Computed values

crystal & symmetry & case & method & result \\
\hline
monoclinic TiPtSe$_{4}$ & No. 10 & - & PBE+D3(BJ) & a 5.630 Å; b lattice parameter 3.643 Å; unit-cell edge length c 6.052 Å; ρ$_{calc}$ 7.478 g cm⁻³; ⟨d$_{NN}$⟩ 2.539 Å; lattice parameter β (conventional cell) 91.61 deg \\
orthorhombic TiSnS$_{4}$ & No. 74 & - & DFT (PBE) & a 6.980 Å; b lattice parameter 7.435 Å; unit-cell edge length c 10.38 Å; ρ$_{calc}$ 3.633 g cm⁻³; ⟨d$_{NN}$⟩ 2.482 Å; shortest Sn nearest-neighbour distance 2.573 Å \\
monoclinic Pb$_{3}$Zr$_{2}$TiO$_{9}$ & No. 6 & +1.6% isotropic strain within the (010) plane & r2SCAN meta-GGA & a 4.311 Å; b lattice parameter 4.026 Å; unit-cell edge length c 12.42 Å; ρ$_{calc}$ 7.675 g cm⁻³; ⟨d$_{NN}$⟩ 2.052 Å; shortest Zr nearest-neighbour distance 1.992 Å \\
trigonal ordered GaAs$_{0.5}$P$_{0.5}$ & No. 156 & - & DFT (PBEsol) & a 3.922 Å; unit-cell edge length c 19.22 Å; ρ$_{calc}$ 4.772 g cm⁻³; ⟨d$_{NN}$⟩ 2.386 Å \\
orthorhombic MoCoSi & No. 38 & uniaxial strain ∥ [001]: +1.5% & DFT (PBEsol) & a 7.350 Å; b lattice parameter 4.771 Å; unit-cell edge length c 8.258 Å; ρ$_{calc}$ 8.394 g cm⁻³; ⟨d$_{NN}$⟩ 2.403 Å; shortest Mo nearest-neighbour distance 2.658 Å \\
monoclinic ordered Hf$_{0.5}$Zr$_{0.5}$O$_{2}$ & No. 7 & -0.8% isotropic strain within the (001) plane & r2SCAN meta-GGA & a 5.027 Å; b lattice parameter 5.003 Å; unit-cell edge length c 5.281 Å; ρ$_{calc}$ 8.343 g cm⁻³; ⟨d$_{NN}$⟩ 2.054 Å; shortest O nearest-neighbour distance 2.022 Å \\
monoclinic Nd$_{2}$Cr$_{12}$AsP$_{6}$ & No. 6 & - & DFT (PBE) & a 9.555 Å; b lattice parameter 3.722 Å; unit-cell edge length c 9.576 Å; lattice parameter β (conventional cell) 119.7 deg \\
orthorhombic AuCuSn$_{2}$ & No. 44 & +1% isotropic strain within the (010) plane & DFT (PBEsol) & a 4.269 Å; b lattice parameter 20.97 Å; unit-cell edge length c 7.423 Å; ρ$_{calc}$ 9.956 g cm⁻³; ⟨d$_{NN}$⟩ 2.647 Å; shortest Au nearest-neighbour distance 2.610 Å \\
monoclinic HfMn$_{3}$Fe$_{3}$Ge$_{6}$ & No. 3 & uniaxial strain ∥ [100]: +2% & DFT (PBEsol) & a 5.066 Å; b lattice parameter 7.948 Å; unit-cell edge length c 4.991 Å; ρ$_{calc}$ 9.043 g cm⁻³; ⟨d$_{NN}$⟩ 2.486 Å; shortest Ge nearest-neighbour distance 2.451 Å \\
monoclinic Ag$_{6}$STeI$_{2}$ & No. 5 & uniaxial strain ∥ [001]: -1.5% & DFT (PBE) & a 7.204 Å; b lattice parameter 7.416 Å; unit-cell edge length c 10.06 Å; ρ$_{calc}$ 6.558 g cm⁻³; ⟨d$_{NN}$⟩ 2.688 Å; shortest Ag nearest-neighbour distance 2.531 Å \\
cubic ordered Sn$_{0.125}$Si$_{0.375}$Ge$_{0.5}$ & No. 215 & - & DFT (PBEsol) & a 5.675 Å; ρ$_{calc}$ 4.483 g cm⁻³; ⟨d$_{NN}$⟩ 2.440 Å; shortest Ge nearest-neighbour distance 2.422 Å; maximum first-shell Ge–neighbour separation r$_{max}$ 2.572 Å \\
hexagonal NaYPd$_{10}$ & No. 191 & uniaxial strain ∥ [0001]: -0.8% & DFT (PBEsol) & a 5.225 Å; unit-cell edge length c 8.714 Å; ρ$_{calc}$ 9.478 g cm⁻³; ⟨d$_{NN}$⟩ 2.692 Å; shortest Na nearest-neighbour distance 3.017 Å; maximum first-shell Na–neighbour separation r$_{max}$ 3.017 Å \\